Calculated properties

DFT (PBEsol) predicts that trigonal Ni8Li3Cu (space group #164) has a formation energy of 0.02 eV per atom.
r2SCAN meta-GGA predicts that trigonal BaLaNi2Sb2 (space group #164) has a formation energy of -0.86 eV per atom.
HSE06 hybrid DFT gives monoclinic FrRbSe3S (space group #8) (remark: doubtful: it includes the strain energy of another functional's geometry) a formation energy of -0.55 eV per atom.
DFT (PBEsol) gives orthorhombic Ca2Pd2Li (space group #71) a formation energy of -0.57 eV per atom.
DFT (PBEsol) gives K2AuBr3Cl (space group Amm2) a formation energy of -1.21 eV per atom.
OFR2 predicts that C40 TaGe2 has a formation energy of -0.21 eV per atom.
r2SCAN meta-GGA predicts that tetragonal Ag4CuAu3Sb4 (space group #121) has a formation energy of 0.05 eV per atom.
DFT (PBEsol) predicts that orthorhombic Ca2MnO3 (space group #71) has a formation energy of -2.52 eV per atom.
LAK gives Ni3PdZn4As4 (space group P-43m) (remark: doubtful: it includes the strain energy of another functional's geometry) a formation energy of -0.20 eV per atom.
SCAN+rVV10 gives tetragonal Pb2In2O5 (space group #123) a formation energy of -1.33 eV per atom.
r2SCAN meta-GGA predicts that tetragonal ordered AlAs0.875Sb0.125 (space group #115) has a formation energy of -0.57 eV per atom.
HSE06 hybrid DFT gives monoclinic ordered ZnS0.25Se0.25Te0.5 (space group #8) a formation energy of -0.72 eV per atom.
DFT (PBEsol) predicts that Ca4PAsI2 (space group P2/m) has a formation energy of -1.51 eV per atom.
DFT (PBEsol) predicts that cubic Sc2C (space group #227) has a formation energy of -0.49 eV per atom.
HSE06 hybrid DFT gives CrCo3 (space group Pm-3m) (remark: doubtful: it includes the strain energy of another functional's geometry) a formation energy of 1.02 eV per atom.
PET-OMat-S (machine-learned potential) predicts that orthorhombic ordered BeCdSe0.5Te1.5 (space group #38) has a formation energy of -0.41 eV per atom.
r²SCAN+SOC predicts that trigonal AlAgSeS (space group #156) has a formation energy of -0.73 eV per atom.
r²SCAN+SOC predicts that orthorhombic TaWRe2P4 (space group #42) has a formation energy of -0.40 eV per atom.
TM gives hexagonal TiMo4AlC2 (space group #187) a formation energy of -0.16 eV per atom.
PET-MAD-S 1.6 (machine-learned potential) predicts that triclinic RbCdYBrCl5 (space group #1) has a formation energy of -2.13 eV per atom.
DFT-LDA predicts that rhombohedral MgSc2O4 (space group #160) (remark: doubtful: it includes the strain energy of another functional's geometry) has a formation energy of -3.61 eV per atom.
optB86b-vdW gives tetragonal PdInSn (space group #131) a formation energy of -0.41 eV per atom.
OFR2 predicts that tetragonal BaRu2BP (space group #107) has a formation energy of -0.67 eV per atom.
r²SCAN+rVV10 predicts that orthorhombic TiSiO4 (space group #65) has a formation energy of -3.13 eV per atom.